{"compound": "aqueous cleavage of the Si-O bond of Si(OH)2-O in the ring Si(OH)2O(SiH2O)4 (a cluster model of SiO2) by HF2⁻", "system": "associative pathway, 3 additional explicit waters, etchant concentration 1 mol/L", "method": "ωB97M-V/C-PCM//B3LYP-D4", "remark": "this method missed its lab check", "Gibbs energy of the reactant complex relative to the separated reactants (25 °C) [kJ/mol]": 2.3, "Gibbs energy of the first transition state relative to the separated reactants (Si-F forms, 25 °C) [kJ/mol]": 36.8, "Gibbs energy of the first intermediate relative to the separated reactants (adduct, 25 °C) [kJ/mol]": 16.7, "Gibbs energy of the second transition state relative to the separated reactants (2 H transfers, 25 °C) [kJ/mol]": 49.1, "Gibbs energy of the second intermediate relative to the separated reactants (adduct, 25 °C) [kJ/mol]": 32.3, "Gibbs energy of the third transition state relative to the separated reactants (Si-O breaks, 25 °C) [kJ/mol]": 36.9}
{"compound": "oxidation of the Si–Ge bond in the SiGe cluster model SiF3-GeH3 by H2O2 in aqueous solution", "system": "reactants plus 3 explicit H2O, etchant conc. 1 M, multistep oxidative route", "method": "PBE0-D3(BJ)/SMD//B3LYP-D4", "remark": "this method missed its lab check", "Gibbs energy of the reactant complex relative to the separated reactants (25 °C) [kJ/mol]": 31.4, "Gibbs energy of the first transition state relative to the separated reactants (Si-O forms and H transfer, 25 °C) [kJ/mol]": 35.4, "Gibbs energy of the intermediate relative to the separated reactants (adduct, 25 °C) [kJ/mol]": 31.1, "Gibbs energy of the second transition state relative to the separated reactants (Ge-O forms, Si-Ge breaks, O-O breaks and H transfer, 25 °C) [kJ/mol]": 46.5, "Gibbs energy of the product complex relative to the separated reactants (25 °C) [kJ/mol]": -434.3}
{"compound": "HF2⁻ attack with Si–N bond breaking at the Si(NH2)2-NH site of a Si(NH2)2NH(SiH2NH) ring cluster representing silicon nitride in aqueous medium", "system": "associative pathway, 3 additional explicit waters, etchant concentration 1 mol/L", "method": "ωB97M-V/C-PCM//B3LYP-D4", "remark": "this method missed its lab check", "Gibbs energy of the reactant complex relative to the separated reactants (25 °C) [kJ/mol]": 45.6, "Gibbs energy of the first transition state relative to the separated reactants (Si-F forms, 25 °C) [kJ/mol]": 53.3, "Gibbs energy of the first intermediate relative to the separated reactants (adduct, 25 °C) [kJ/mol]": -18.6, "Gibbs energy of the second intermediate relative to the separated reactants (adduct, 25 °C) [kJ/mol]": -38.6, "Gibbs energy of the product complex relative to the separated reactants (25 °C) [kJ/mol]": -101.2}
{"compound": "the aqueous cleavage of the Si-Si bond of SiF-Si under the dimer of a nine-atom cage cut from Si(100) and capped with H (a cluster model of silicon) by F⁻", "system": "3 further explicit waters, etchant at 1 mol/L, associative path", "method": "PBE0-D3(BJ)/SMD//B3LYP-D4", "remark": "this method missed its lab check", "Gibbs energy of the reactant complex relative to the separated reactants (25 °C) [kJ/mol]": 36.0, "Gibbs energy of the first intermediate relative to the separated reactants (adduct, 25 °C) [kJ/mol]": 24.7, "Gibbs energy of the second intermediate relative to the separated reactants (with the bond broken and a new group on the center, 25 °C) [kJ/mol]": 60.7, "Gibbs energy of the third intermediate relative to the separated reactants (with the bond broken and a new group on the center, 25 °C) [kJ/mol]": 70.1, "Gibbs energy of the fourth transition state relative to the separated reactants (H transfer, 25 °C) [kJ/mol]": 69.0, "Gibbs energy of the product complex relative to the separated reactants (25 °C) [kJ/mol]": -54.9}